DFT results

IrSSb [No. 29] by HSE → computed least direct gap 2.35 eV
Na3Li3Al2F12 [Ia-3d] by PBE0 → computed least direct gap 10.35 eV, density 2.75 g/cm³, energy above competing phases -19 meV/atom [observed: density 2.78 g/cm³ (cryolithionite)]
Hf2O6Ti [No. 14], NSP calculation by HSE → computed least direct gap 4.30 eV, density 8.46 g/cm³
Cu2ZnSiSe4 [I-4] by HSE → computed least direct gap 1.98 eV [observed: Cu2ZnSiSe4 (wurtz-stannite, Pmn21): smallest direct gap 2.35 eV (300 K)]